Relaxed structures from a DFT study of the gas-phase ligand exchange Ir(acac)3 + BH3 → IrH(acac)2 + BH2OC(CH3)(CHC(CH3)(O)); acac: acetylacetonate

They can include metastable forms and fragments. Learned potentials proposed many of the starting structures.

The products' complex (1 B, 15 C, 24 H, 1 Ir and 6 O atoms, singlet), relaxed in ωB97X-D3(BJ):
47
pbc="F F F"
Ir 0.968 -0.291 0.912
C -1.637 -3.644 0.331
H -1.728 -3.854 1.406
H -2.576 -3.18 -0.015
H -1.488 -4.576 -0.229
C -0.523 -2.658 0.092
O -0.383 -1.781 1.012
C 0.228 -2.748 -1.09
H -0.038 -3.555 -1.772
C 1.233 -1.87 -1.524
C 1.854 -2.078 -2.881
H 1.32 -1.433 -3.598
H 2.91 -1.777 -2.86
H 1.762 -3.119 -3.22
O 1.679 -0.856 -0.886
C 0.314 1.772 -2.644
H 1.167 1.3 -2.126
H 0.187 2.791 -2.255
H 0.532 1.796 -3.721
C -0.893 0.929 -2.38
O -0.973 -0.168 -3.041
C -1.816 1.246 -1.373
H -1.72 2.179 -0.82
C -2.562 0.187 -0.837
C -3.136 0.238 0.544
H -2.448 -0.313 1.208
H -3.223 1.271 0.906
H -4.115 -0.261 0.567
O -2.684 -0.929 -1.459
C 0.133 1.432 4.746
H 0.264 0.526 5.359
H 0.551 2.296 5.278
H -0.949 1.576 4.606
C 0.781 1.213 3.4
O 0.326 0.212 2.758
C 1.799 2.086 2.973
H 2.063 2.895 3.654
C 2.541 2.003 1.78
C 3.642 3.002 1.52
H 4.595 2.464 1.401
H 3.44 3.522 0.571
H 3.739 3.74 2.327
O 2.392 1.139 0.856
B -2.284 -0.955 -2.937
H -0.032 0.674 0.296
H -3.133 -0.349 -3.565
H -2.079 -2.096 -3.265

An intermediate (1 B, 15 C, 24 H, 1 Ir and 6 O atoms, singlet), relaxed in ωB97X-D3(BJ):
47
pbc="F F F"
Ir 0.423 -0.382 0.052
C 0.749 4.557 0.531
H 0.077 5.208 -0.042
H 0.332 4.399 1.537
H 1.726 5.047 0.66
C 0.943 3.21 -0.118
O 1.732 2.454 0.574
C 0.332 2.956 -1.337
H -0.109 3.84 -1.8
C 0.137 1.765 -2.097
C -0.262 1.938 -3.546
H 0.657 1.912 -4.155
H -0.904 1.105 -3.861
H -0.763 2.898 -3.728
O 0.225 0.565 -1.735
C -2.045 1.995 2.617
H -2.357 1.876 3.663
H -1.507 2.948 2.501
H -2.936 2.039 1.972
C -1.158 0.867 2.147
O -0.748 0.996 0.952
C -0.869 -0.195 3.023
H -1.307 -0.137 4.02
C -0.092 -1.331 2.745
C 0.093 -2.385 3.808
H -0.46 -2.153 4.727
H -0.241 -3.356 3.412
H 1.165 -2.475 4.038
O 0.508 -1.593 1.652
C 2.145 -3.606 -2.164
H 1.706 -4.431 -2.739
H 2.792 -4.015 -1.372
H 2.78 -2.993 -2.821
C 1.098 -2.723 -1.529
O 1.579 -1.728 -0.902
C -0.262 -3.058 -1.67
H -0.48 -3.956 -2.248
C -1.367 -2.367 -1.145
C -2.758 -2.896 -1.405
H -3.261 -3.068 -0.441
H -3.336 -2.129 -1.943
H -2.753 -3.826 -1.988
O -1.337 -1.304 -0.448
B 2.383 1.198 0.118
H 3.373 1.02 0.791
H 2.56 1.132 -1.066
H 1.797 0.181 0.76

The reactants' complex (1 B, 15 C, 24 H, 1 Ir and 6 O atoms, singlet), relaxed in ωB97X-D3(BJ):
47
pbc="F F F"
Ir -0.197 0.082 -0.138
C 3.069 2.631 0.898
H 3.582 3.431 0.348
H 2.653 3.032 1.834
H 3.798 1.852 1.17
C 1.961 1.996 0.095
O 1.283 1.134 0.736
C 1.767 2.382 -1.245
H 2.441 3.145 -1.633
C 0.797 1.897 -2.136
C 0.73 2.45 -3.538
H 0.838 1.622 -4.255
H -0.263 2.896 -3.699
H 1.505 3.204 -3.727
O -0.082 1.003 -1.898
C -0.304 -0.877 4.077
H -0.408 -0.158 4.899
H -0.959 -1.742 4.255
H 0.722 -1.266 4.032
C -0.654 -0.236 2.769
O -0.356 -0.906 1.684
C -1.289 0.996 2.77
H -1.508 1.413 3.753
C -1.781 1.73 1.658
C -2.716 2.885 1.911
H -2.545 3.341 2.896
H -2.605 3.636 1.117
H -3.751 2.508 1.884
O -1.527 1.495 0.447
C 2.179 -2.886 -2.052
H 1.981 -3.528 -2.92
H 2.47 -3.519 -1.198
H 3.017 -2.208 -2.265
C 0.969 -2.087 -1.643
O 1.224 -1.154 -0.812
C -0.295 -2.438 -2.143
H -0.324 -3.265 -2.853
C -1.534 -1.916 -1.738
C -2.805 -2.537 -2.261
H -3.288 -3.084 -1.436
H -3.495 -1.744 -2.584
H -2.618 -3.233 -3.089
O -1.725 -0.955 -0.924
B -0.028 -2.529 1.735
H -0.844 -2.99 2.505
H -0.208 -2.887 0.601
H 1.123 -2.617 2.113
